{"formula": "MoTi2NbN4", "sg": "P2/m", "xc": "PET-MAD-S 1.6 (machine-learned potential)", "lowest optical phonon frequency at Γ (imaginary shown as negative) [cm⁻¹]": -287.8}